Calculated properties

* LaCuO3 in Ama2: DFT-HSE06 theoretical maximum gap around the Fermi energy 2.448 eV, theoretical HOMO-LUMO energy gap ΔE_HL 2.448 eV
* Bi2InPd6(10-10) surface in P-62m, No. 189, 19.5 Å thick film: HSE12s (remark: doubtful: it includes the strain energy of another functional's geometry) surface formation energy 0.99 J/m^2
* Ca2MoO5(100) surface in C2, No. 5, 8.6 Å thick film: MGGAC E_vac − E_CBM 2.21 eV
* RuZr4 in I4/m, No. 87, V_Ru^× center, supercell of 25 atoms, under ruthenium-rich conditions: DFT-HSE06 (remark: doubtful: it includes the strain energy of another functional's geometry) energy of formation 2.43 eV
* AgAuScY, (110) film, about 10 Å thick, with magnesium in place of the outermost silver: DFT-HSE06 near-Fermi-level density of states (DOS, window half-width ≈ 0.2 eV) 0.746 states/eV per atom
* BeZnTe2 in Pmc21: DFT-r2SCAN theoretical band gap E_g 2.05 eV
* Ga5InP6 in P-4m2, No. 115, In_P^× center (site 1 of 3), relative to the pure elements, supercell of 24 atoms: DFT-PBEsol energy of formation 2.85 eV
* Ga2La in Fd-3m, No. 227, Pb_Ga center, Pb doping level: 3.12%: AM05 near-Fermi-level density of states (DOS, window half-width ≈ 0.4 eV) 0.574 states/eV per atom